First-principles data

We ran WC on a 2D sheet of Hf$_{4}$Se$_{5}$S$_{3}$ (remark: doubtful: it includes the strain energy of another functional's geometry) and found that its E$_{mix}$ (reference: HfS$_{2}$ and HfSe$_{2}$ sheets of the same type) is 0.772 meV/atom.